Simulation summary

- Ti₂AlC (space group No. 194), nitrogen trapped by the titanium vacancy, N coordinated by 2 Al and 2 Ti, one Al atom displaced from its own site onto the Ti sublattice: RPBE on rescaled r²SCAN geometries (remark: not checked against measurements; the lone vacancy reconstructs, with one Al atom moved from its own site to a site of Ti) binding energy of interstitial N to the vacancy (positive if they attract, without zero-point energy) 0.19 eV, binding energy of interstitial N to the vacancy (positive if they attract, with zero-point energy from r2SCAN) 0.21 eV
- Re (space group No. 194), bound vacancy–nitrogen pair, N coordinated by 5 Re: RPBE on rescaled r²SCAN geometries (remark: not checked against measurements) binding energy of interstitial N to the vacancy (positive if they attract, without zero-point energy) 1.00 eV, binding energy of interstitial N to the vacancy (positive if they attract, with zero-point energy from r2SCAN) 1.00 eV